DFT results

MACE-MPA-0 (machine-learned potential) gives Ba3Sn2Te7 (I4/mmm) (at 1 GPa) a volume of 37.3 A^3/atom.